DFT results

low-density a-InGaZnO₄ model with ρ = 5.24 g·cm⁻³, O atom (bonded to 1 Ga and 2 Zn; 3.73 Å from the defect) at interstitial H (charge +1; as a hydroxyl; nearest metals Ga at 2.4 Å, Zn at 2.4 Å, In at 3.1 Å, Ga at 3.3 Å and Ga at 3.3 Å) / r2SCAN (remark: such values missed their lab check; a learned potential made the glass) / nuclear quadrupole coupling constant C_Q of ¹⁷O 3.84 MHz / asymmetry ηQ of the quadrupole coupling tensor 0.36
the gas-phase ion-pair formation e⁻ + TMCTS → C3H13O4Si4⁺ (SMILES C[SiH]1O[SiH]O[SiH](C)O[SiH](C)O1) (rearranged) + CH3⁻ + e⁻, parent molecule: 2,4,6,8-tetramethylcyclotetrasiloxane / ωB97M-V//ωB97X-D3(BJ) (remark: not checked against measurements) / 0 K thermochemical limit for the reaction 9.48 eV
gallium oxide (C2/m), β-Ga₂O₃ prototype, setting b < c < a, β = 104°, tensile axis ∥ [100], other σij = 0 / HSE06 on r2SCAN geometries (remark: the same calculation in r2SCAN missed its lab check) / tensile σ_ideal (estimated at r2SCAN ε_peak) 10.9 GPa
reaction Rh(C2H4)2(acac)(g) + 14 HCOOH(g) → Rh(s) + 23 CO(g) + 29/2 H2(g) + 7 H2O(g), acac: acetylacetonate / ωB97M-V with measured sublimation enthalpies (remark: this method missed its lab check) / change in enthalpy on reaction, ΔH, at 298 K 14.62 eV
hydroxylated m-HfO₂(1̄11) with terminal and bridging OH coverages of 2.3 and 2.3 nm⁻², C atom (bonded to H, 2 C and Hf; one of 5 alike) of intact adsorbed HfCp(NMe2)3, at a coverage of 0.76/nm² / r2SCAN on r2SCAN+rVV10 geometries / Q_Bader of C (ground state) -0.18 e / atoms-in-molecules (AIM) charge on C with the core vacancy present and its charge counted -1.29 e / Bader electron gain ΔN of the adsorbate in response to core ionization (overestimates the transferred charge) 0.09 / range of initial-state C 1s core-level shifts among like atoms (max − min) 0.25 eV
In-Zn-O in the amorphous phase (In:Zn at. ratio 1:3), Zn atom (bonded to 4 O; 3.98 Å from the defect) at an O vacancy (charge 0; the missing O was bonded to 1 In and 3 Zn; nearest metals In at 1.7 Å, Zn at 1.8 Å, Zn at 1.9 Å, Zn at 2.3 Å and Zn at 3.4 Å) / r2SCAN (remark: such values missed their lab check; a learned potential made the glass) / ⁶⁷Zn quadrupole coupling constant (C_Q) 12.3 MHz / asymmetry ηQ of the quadrupole coupling tensor 0.67
In-Ga-O in the amorphous phase (In:Ga at. ratio 1:5), O atom (bonded to 3 Ga; 3.36 Å from the defect) at interstitial H (charge +1; as a hydroxyl; nearest metals Ga at 2.3 Å, Ga at 2.6 Å, Ga at 2.6 Å, Ga at 2.7 Å and Ga at 2.9 Å) / r2SCAN (remark: not checked against measurements; a learned potential made the glass; without the cell's charged background, about 0.2 eV higher per unit of positive charge; with the core hole its sign may differ) / O 1s XPS binding energy shift (initial-state approximation) referenced to the mean of all O sites in the defect-free film 0.30 eV / O 1s binding energy shift without final-state effects, relative to the same atom in the absence of the defect -0.03 eV
the reaction Ni(Me-amd)2(g) + 2 Al(C2H5)3(g) → Ni(s) + 2 Al(Me-amd)(C2H5)2(g) + C2H4(g) + C2H6(g), Me-amd: N,N'-dimethylacetamidinate / ωB97M-V with measured sublimation enthalpies (remark: this method missed its lab check) / change in enthalpy on reaction, ΔH, at 298 K -4.30 eV
dissociative electron attachment to gas-phase WH₃ yielding WH₂⁻ + H / CCSD(T)//ωB97X-D3(BJ) (remark: not checked against measurements) / 0 K thermochemical limit for the reaction 2.07 eV
metathesis reaction SiH₂I₂ + Al(CH₃)₃ → SiH₂ICH₃ + Al(CH₃)₂I in the gas phase / transition-state theory with Eckart tunneling on r2SCAN-D4//ωB97X-D3(BJ) (remark: not checked against measurements) / log10 of the high-pressure-limit rate constant (cm³ molecule⁻¹ s⁻¹) at 100 °C -24.8 / log10 of the high-pressure-limit rate constant (cm³ molecule⁻¹ s⁻¹) at 200 °C -22.8 / log10 of the high-pressure-limit rate constant (cm³ molecule⁻¹ s⁻¹) at 300 °C -21.4 / log10 of the high-pressure-limit rate constant (cm³ molecule⁻¹ s⁻¹) at 400 °C -20.4
β-Si₃N₄(0001) surface with 6.0 NH₂/nm² and 6.0 NH/nm², reaction N-SiH2Cl* + H → N-SiHCl* + H2 (hydrogen abstraction by a radical; following N-H* + SiH2Cl2 → N-SiH2Cl* + HCl; the grafted Si is bonded to one NH of the surface), 1.50 nm² surface cell / r2SCAN+rVV10 (remark: not checked against measurements) / transition-state energy relative to the adsorbed state 0.02 eV / ΔE‡ measured from the infinitely separated reactants -0.09 eV / reverse barrier height with respect to the products in their adsorbed state 0.61 eV / ΔE‡_overall, largest rise from any state to a subsequent one, desorption step included 0.05 eV
bare RuAl(110), reacted Sn(NMe2)4 (split into C6H18N3Sn (on Al and Ru) and C2H6N (on Al and Ru)), coverage 1.00 per nm² / r2SCAN on r2SCAN+rVV10 geometries (remark: other products may be lower) / WF after adsorption 3.78 eV
sapphire (alumina), In replacing Al, neutral defects, 1 × 10²⁰ cm⁻³, directionally averaged / PBEsol (partly with r2SCAN force constants) + T-matrix and Boltzmann transport (remark: the same calculation in r2SCAN missed its lab check) / lattice thermal conductivity κL at room temperature in the mass-only approximation for defect scattering 28.3 W/m·K / lattice thermal conductivity at room temperature with defect scattering from force-constant changes only 33.3 W/m·K
amorphous WO3 with 4.1 OH per nm² (a model of tungsten's native oxide), reaction O-H* + Ru(EtCp)2 → O-Ru(EtCp)* + EtCpH (Ru(EtCp)2 = bis(ethylcyclopentadienyl)ruthenium), 1.46 nm² cell, gas at 10 Pa / transition-state theory on HSE06-D3(BJ)//r2SCAN+rVV10 (remark: r2SCAN+rVV10 missed its lab check on sticking probabilities; a lower path may exist; one patch of a glass that a learned potential made) / kB T² d ln k/dT for the reaction from the adsorbed state at 250 °C 1.11 eV / log10 k_fwd (k_fwd in s⁻¹, adsorbed reactant) at 250 °C 2.1 / log kb (base 10, backward reaction, s⁻¹) at 250 °C 11.8 / log10 of the reaction probability at 250 °C -7.5
gas-phase dissociative ionization e⁻ + Ta(NtBu)Cl → Ta(NtBu)⁺ + Cl + 2 e⁻ / B2GP-PLYP-D3(BJ)//ωB97X-D3(BJ) (remark: not checked against measurements; a ground state's spin is unsure) / 0 K thermochemical limit for the reaction 11.29 eV
In-Zn-O in the amorphous phase (In:Zn at. ratio 1:1), Zn atom (neighbours O at 1.91, 1.94, 2.03 and 2.03 Å; nearest metal Zn at 2.94 Å; 4.0 Å from the defect) at an O vacancy (charge +2; the missing O was bonded to 4 In; nearest metals In at 2.1 Å, In at 2.3 Å, In at 2.6 Å, In at 2.7 Å and Zn at 3.0 Å) / r2SCAN (remark: such values missed their lab check; a learned potential made the glass; includes a lasting rearrangement of the glass) / ⁶⁷Zn quadrupole coupling constant (C_Q) 34.8 MHz / asymmetry ηQ of the quadrupole coupling tensor 0.21
tetragonal (P42/nmc) ZrO2 with Lu on 6.25% of the cation sites and compensating vacancies on 1.56% of the O sites, clamped to the polar phase's (111) plane at +2% biaxial strain, in its own lowest orientation, one quasi-random Zr30Lu2O63 cell / r2SCAN (remark: the same calculation in r2SCAN+rVV10 missed its lab check; the tetragonal cell is distorted, and is tetragonal only on average) / mean strain-clamped static permittivity, electronic plus ionic 60.4 / static permittivity normal to the film at fixed strain, with its fourfold axis at about 55° to the film's normal 30.6 / smallest principal component of the clamped static dielectric tensor 21.5 / intermediate principal static dielectric constant at constant strain 42.3 / largest principal static dielectric constant at fixed strain 117.4
GeH₄ on Si(100)-(2×1) with each dimer atom capped by a single Cl, associative (non-dissociative) adsorption at 0.85 nm⁻² / ωB97M-V//r2SCAN+rVV10 (remark: not checked against measurements) / adsorption energy E_ads (negative = exothermic) -0.16 eV
amorphous mixed oxide of indium, gallium and zinc in the atomic proportions 4:1:1, O atom (neighbours Zn at 1.92 Å (which has 4 O), In at 2.16 Å (6 O), In at 2.17 Å (6 O), In at 2.24 Å (5 O)), quenched, defect-free, sample ID 4 / LAK ΔSCF on r2SCAN geometries (remark: not checked against measurements; a learned potential made the glass) / ΔBE(O 1s) relative to the O mean in the defect-free film 0.04 eV
splitting of a free, rearranged IrOBr₄⁺ ion into neutral IrBr₄ and a singly charged oxygen cation / ωB97M-V//ωB97X-D3(BJ) (remark: not checked against measurements; a ground state's spin is unsure) / dissociation energy D_0 7.50 eV
clean tungsten (110) surface, reaction MoO2Cl2 → MoO2Cl2* (between the inhibitors) at a full inhibitor layer of butylphosphonic acid (bound by BuPO3H2 → PC4H10O3* + ½ H2; 5.4 per nm²), less one molecule per cell,, 1.48 nm² supercell / r2SCAN+rVV10 (remark: not checked against measurements; the inhibitors move aside, over an unknown barrier; the reference layer relaxed to a lower form; the top may be a constrained point on the way into the layer) / transition-state level, with the zero of energy at the separated reactants -0.84 eV
an isolated pair of neutral Be and W atoms, lowest electronic state found, relative to the separate atoms / scalar-relativistic Hartree-Fock (remark: not checked against measurements) / interatomic potential energy U(r) at r = 0.45 Å 653.3 eV / interatomic potential energy U(r) at r = 0.5 Å 477.9 eV / interatomic potential energy U(r) at r = 0.6 Å 271.4 eV
a Si dangling bond (backed by two Si and one O) near the interface of HfO2 on Si(001), 0.6 Å into the Si from interface 2, the lower (001) face of Si against HfO2, total charge 0, reaction: Si-H + H′2 → Si-H′ + HH′ / HSE06 (remark: one path at one site in one model; the reactants have a lower arrangement; the products have a lower arrangement; this method missed its lab check) / energy difference between final and initial states, E_f − Ei 0.30 eV
amorphous mixed oxide of indium, gallium and zinc in the atomic proportions 2:1:3, O atom (bonded to 2 In and 1 Ga; 3.84 Å from the defect) at interstitial H (charge -1; as a hydroxyl; nearest metals Zn at 2.5 Å, Zn at 2.5 Å, Zn at 2.6 Å, In at 2.7 Å and In at 2.7 Å) / LAK on r2SCAN geometries (remark: such values missed their lab check; a learned potential made the glass; metals trap two of the electrons, and in HSE06 such forms are almost never as stable as charge +1; includes a lasting rearrangement of the glass; the sign means little, as η is near 1) / nuclear quadrupole coupling constant C_Q of ¹⁷O 4.33 MHz
dried a-SiO₂ with strained, exposed Si atoms and 1.4 free OH groups per nm², surface Si atom (bonded to 3 O, and to F of the adsorbate; 1.5 Å below the adsorbate-free surface's top heavy atom) beside reacted F2 (split into 2 × F (on Si)), at a coverage of 0.69/nm² / r2SCAN on r2SCAN+rVV10 geometries (remark: one small patch, and a learned potential made the glass; the surface is metastable, as it has a lower form; other products may be lower) / Q_Bader of Si (ground state) 3.24 e / atoms-in-molecules (AIM) charge on Si with the core vacancy present and its charge counted 3.51 e
Hf₀.₅Zr₀.₅O₂ in the polar orthorhombic (Pca2₁) phase with anion-site N (6.25%) and compensating vacancies on 3.12% of the O sites, 0 GPa, Hf₁₆Zr₁₆O₅₈N₄ quasirandom supercell, single configuration / PBEsol (remark: not checked against measurements) / cell length a 5.203 angstrom / lattice parameter b 5.058 angstrom / lattice constant c 5.073 angstrom
reaction NbCl₅(AsH₃)(g) + e⁻ → NbCl₄(AsH₃)⁺(g) + Cl⁻(g) + e⁻ / ωB97M-V//ωB97X-D3(BJ) (remark: not checked against measurements) / 0 K thermochemical limit for the reaction 6.79 eV
In-Ga-O in the amorphous phase (In:Ga at. ratio 3:1), In atom (neighbours O at 2.06, 2.08, 2.08 and 2.17 Å; nearest metal Ga at 3.15 Å; 2.14 Å from the defect) with the most spin in its sphere at an O vacancy (charge +1; the missing O was bonded to 3 In; nearest metals In at 2.1 Å, In at 2.3 Å, In at 2.4 Å, In at 2.8 Å and Ga at 3.7 Å) / HSE06 on r2SCAN geometries (remark: not checked against measurements; a learned potential made the glass; it may ionize in a larger cell; this method's Ga and In couplings were 30 to 70% too small in two measured radicals; the isotropic part lacks core polarization; this form is never the stable one in HSE06) / isotropic part of the ¹¹⁵In hyperfine tensor 1324 MHz / smallest-magnitude eigenvalue of the In-115 hyperfine matrix 1281 MHz / intermediate-magnitude principal value of the ¹¹⁵In hyperfine tensor 1282 MHz / strongest principal hyperfine coupling to the indium-115 nucleus 1409 MHz
aqueous [Al(C2H4NO2)2(H2O)2]⁺, octahedral, singlet, ligand bound by 2 amine N and 2 carboxyl O; ligand, in any protonation state: glycinate / ωB97M-V/SMD//B3LYP-D4 with 12 explicit outer waters / total charge on the outer waters from IAO population analysis 0.35 e
platinum dialuminide (Fm3̄m), complex of one Pt atom on an Al site and one Al vacancy / r2SCAN (remark: not checked against measurements; its lowest form is 2 × Al vacancy plus Pt interstitial) / pair binding energy (2 × Al vacancy and Pt interstitial, energy released on pairing) 0.68 eV
Hf₀.₅Zr₀.₅O₂ (polar orthorhombic Pca2₁) doped with Ga on 6.25% of the cation sublattice and charge-balanced by vacancies on 1.56% of O sites, (001) film, +1% biaxial strain, one Hf₁₅Zr₁₅Ga₂O₆₃ SQS / PBEsol (remark: not checked against measurements) / cell length a 5.288 angstrom / lattice parameter b 5.073 angstrom / lattice constant c 5.024 angstrom
amorphous mixed oxide of indium, gallium and zinc in the atomic proportions 2:1:2, O atom (bonded to 2 In and 1 Zn; 2.96 Å from the defect) at interstitial H (charge -1; as H on metal; nearest metals In at 1.9 Å, In at 2.0 Å, Zn at 3.1 Å, Zn at 3.3 Å and Zn at 3.5 Å) / LAK on r2SCAN geometries (remark: such values missed their lab check; a learned potential made the glass; usually not the lowest form at this charge; includes a lasting rearrangement of the glass) / nuclear quadrupole coupling constant C_Q of ¹⁷O 5.13 MHz